r²SCAN run on amorphous InGaZnO4 (cooled at 3 K/ps), Ga atom (bonded to 4 O at 1.80 to 1.89 Å), defect-free, quenched sample 4 (remark: such values missed their lab check; a learned potential made the glass) finished: C_Q (e²qQ/h) of ⁷¹Ga = -19.0 MHz, electric-field-gradient (EFG) asymmetry η = 0.60